Calculated properties

We ran r2SCAN on a Zn atom (bonded to 4 O; 3.94 Å from the defect) at an O vacancy (charge 0; the missing O was bonded to 1 In, 2 Ga and 1 Zn; nearest metals In at 1.2 Å, Ga at 1.7 Å, Ga at 2.3 Å, Zn at 2.6 Å and In at 3.6 Å) in InGaZnO₄ quenched into the amorphous state at 270 K ps⁻¹ (remark: such values missed their lab check; a learned potential made the glass) and found that its C_Q(⁶⁷Zn) is -21.2 MHz and its electric field gradient asymmetry parameter is 0.78.